With r²SCAN, harmonic, we obtain for rhombohedral Ag9C3Ti4 (space group #166) a lowest optical phonon at Γ (negative if imaginary) by r2SCAN of 23 cm⁻¹, a highest phonon at Γ without the LO shift by r2SCAN of 708 cm⁻¹, a lowest phonon among the waves that double the cell (negative if imaginary) by r2SCAN of 12 cm⁻¹, a most imaginary phonon (negative, or 0 if there is none) by r2SCAN of 0 cm⁻¹, a top of the phonon spectrum by r2SCAN of 743 cm⁻¹ and a mean phonon frequency by r2SCAN of 244 cm⁻¹.